## α-cristobalite SiO2(101) surface with 4.9 single silanol groups per nm², C atom (in a molecule with no bond to the surface; bonded to 3 C and Ir) of intact adsorbed (1,3-cyclohexadiene)(methylcyclopentadienyl)iridium, coverage 0.61 × 10¹⁴ cm⁻²
HSE06 ΔSCF on r2SCAN+rVV10 geometries results
remark: not checked against measurements
core-level C 1s binding-energy shift (relative to C bonded to 3 C and Ir in gaseous Ir(MeCp)(chd)): -0.08 eV

## the reaction Ir(CH3C(O)CHC(CH2)O)(acac)* → Ir(acac)* + CH3C(O)CHC(CH2)O* on Si-terminated IrSi(011) (axes b < a < c), acac: acetylacetonate
harmonic transition-state theory on r2SCAN+rVV10//rev-vdW-DF2 results
remark: the same calculation in rev-vdW-DF2 missed its lab check on barriers; the barrier may be far too high, as the path may not begin at the reactant's lowest pose
log10 of the forward rate constant in s⁻¹ (200 °C): 1.0

## a single C adatom on Al(100)
r2SCAN+rVV10 results
distance to the nearest Al atom (at the easiest hop's saddle): 1.91 Å
height above the clean surface's outermost atom (at the easiest hop's saddle): -0.58 Å
magnitude of its Hirshfeld spin moment (at the easiest hop's saddle): 0.00 μB

## formation of [Hf(C6H4O2)2(OH)2]²⁻ and 2 H2O from [Hf(C6H4O2)(OH)4]²⁻ and C6H6O2 in aqueous solution, ligand, in any protonation state: catecholate
LC-ωPBE-D3(BJ)/SMD//B3LYP-D4 with no outer waters results
remark: not checked against measurements, and ωB97M-V/SMD's mean absolute error on binding constants is 9.3 log units
log10 of the equilibrium constant at 25 °C: 9.8

## hexagonal La2O3 [P-3m1], Si on La's site next to interstitial O, charge -1, on the O site with 4 La at 2.37 to 2.45 Å, atom: Si with 4 O at 1.63 to 1.68 Å, part of the defect
PBEsol ΔSCF on r2SCAN geometries results
remark: such values missed their lab check; the frozen core may make Si's shifts 10 to 20% too large
core-level Si 2p binding-energy shift (relative to Si on La's site at charge +1): -0.51 eV

## amorphous Si2N2O with 1.7 NH2, 3.4 OH and 3.4 NH per nm², C atom (bonded to O and 2 C, and to N of the surface) of intact adsorbed acetone, coverage 0.85 per nm²
HSE06 ΔSCF on r2SCAN+rVV10 geometries results
remark: not checked against measurements; one small patch, and a learned potential made the glass; the surface is metastable, as it has a lower form
core-level C 1s binding-energy shift (relative to C bonded to O and 2 C in gaseous acetone): -1.02 eV

## Nb substituting for one Cu atom at a depth of 4.1 Å in Cu(111)
r2SCAN+rVV10 on rescaled rev-vdW-DF2 geometries results
remark: the same calculation in rev-vdW-DF2 missed its lab check on pure metals
substitution energy (Nb taken from solid Nb, Cu returned to solid Cu): 1.38 eV

## amorphous phase of In-Ga-Zn-O with 1:1:2 cation stoichiometry, In atom (with a share of the trapped electrons; neighbours O at 2.22, 2.26 and 2.29 Å; H at 2.09 Å; nearest metal Zn at 2.74 Å; 2.09 Å from the defect) at an O vacancy holding one H (charge -1; as H on metal; the missing O was bonded to 1 In, 1 Ga and 1 Zn; nearest metals Ga at 1.7 Å, In at 2.2 Å, Zn at 2.4 Å, Zn at 3.1 Å and Zn at 3.2 Å)
r²SCAN results
remark: such values missed their lab check, which had only other elements; a learned potential made the glass; it may ionize in a larger cell; metals trap two of the electrons, and in HSE06 such forms are almost never as stable as charge +1; the sign means little, as η is near 1
quadrupole coupling C_Q of ¹¹⁵In: -209 MHz
field-gradient asymmetry η: 0.91

## amorphous In-Ga-O with In:Ga = 2:1, O atom (bonded to 4 In; 3.02 Å from the defect) at an O vacancy (charge 0; the missing O was bonded to 3 In and 1 Ga; nearest metals In at 2.0 Å, In at 2.1 Å, In at 2.1 Å, Ga at 2.3 Å and Ga at 4.0 Å)
r²SCAN results
remark: not checked against measurements; a learned potential made the glass; it may ionize in a larger cell; with the core hole its sign may differ
initial-state O 1s binding-energy shift (relative to its element's mean in the defect-free film): -0.20 eV
initial-state O 1s binding-energy shift (relative to the same atom without the defect): 0.00 eV

## NbB2 [P6/mmm], Ni on B's site
PBEsol on r2SCAN geometries results
remark: not checked against measurements
solution energy (against bulk Ni and bulk B): 0.03 eV

## missing In atom near the interface of Al2O3 on In0.5Ga0.5As(001) terminated by cations, 9.3 Å into the In0.5Ga0.5As from interface 2, the lower cation-terminated (001) face of In0.5Ga0.5As against Al2O3, at a site bonded to 4 As
HSE results
remark: one site in one model; the defect moves or rebonds away from this site; this method missed its lab check
isotropic Ga-69 hyperfine coupling of the atom with the most spin (charge state 0): 1327.8 MHz

## amorphous Ga-Zn-O with Ga:Zn = 1:2, O atom (bonded to 2 Ga and 1 Zn; 3.68 Å from the defect) at interstitial H (charge -1; as a hydroxyl; nearest metals Zn at 2.4 Å, Ga at 2.6 Å, Zn at 2.6 Å, Ga at 2.6 Å and Zn at 3.0 Å)
r²SCAN results
remark: not checked against measurements; a learned potential made the glass; metals trap two of the electrons, and in HSE06 such forms are almost never as stable as charge +1; without the cell's charged background, about 0.2 eV higher per unit of positive charge; with the core hole its sign may differ
initial-state O 1s binding-energy shift (relative to its element's mean in the defect-free film): 0.04 eV
initial-state O 1s binding-energy shift (relative to the same atom without the defect): 0.16 eV

## wurtzite GaN [P63mc], Fe on Ga's site next to interstitial N, charge 0, spin 2, about Cs symmetry, nucleus: N with 3 Ga at 1.92 to 1.95 Å and 1 Fe at 1.99 Å, 1.99 Å from the atom with the most spin, mean of 2 alike
HSE results
isotropic ¹⁴N hyperfine coupling a: 5.27 MHz
axial ¹⁴N hyperfine coupling b (A∥ = a + 2b): 0.94 MHz
quadrupole coupling eQVzz/h of ¹⁴N: -0.71 MHz
field-gradient asymmetry η: 0.56
net spin on the atom (in its Voronoi cell): 0.114 electrons
net s spin on the atom (in its PAW sphere): 0.008 electrons

## ordered AlSb0.5As0.5 [P-4m2, no. 115], Cr_i defect, chemically ordered alloy, growth conditions giving the lowest formation energy, Δμ(Cr) = -0.13 eV with respect to elemental Cr
r2SCAN+rVV10 with HSE06 band edges results
remark: a lower state may be missing; an unsure finite-size correction; not checked against measurements
formation energy with Fermi level at valence band top (charge +3): 0.96 eV

## amorphous In-Ga-Zn oxide (In:Ga:Zn = 2:1:1), In atom (bonded to 5 O; to 6 O without the defect; 2.52 Å from the defect) at an O vacancy (charge +2; the missing O was bonded to 3 In and 1 Ga; nearest metals In at 2.2 Å, In at 2.3 Å, Ga at 2.4 Å, In at 2.5 Å and In at 3.3 Å)
LAK on r2SCAN geometries results
remark: such values missed their lab check, which had only other elements; a learned potential made the glass
quadrupole coupling C_Q of ¹¹⁵In: -141 MHz

## amorphous phase of In-Ga-Zn-O with 3:1:2 cation stoichiometry, Ga atom (with a share of the trapped electrons; neighbours O at 1.87, 1.97 and 2.01 Å; nearest metal Zn at 2.47 Å; 4.79 Å from the defect) at interstitial H (charge -1; as a hydroxyl; nearest metals Ga at 2.3 Å, Zn at 2.6 Å, In at 2.7 Å, Ga at 2.8 Å and In at 2.8 Å)
r2SCAN ΔSCF results
remark: not checked against measurements; a learned potential made the glass; it may ionize in a larger cell; metals trap two of the electrons, and in HSE06 such forms are almost never as stable as charge +1; without the cell's charged background, about 0.2 eV higher per unit of positive charge
core-level Ga 2p binding-energy shift (relative to its element's mean in the defect-free film): -1.02 eV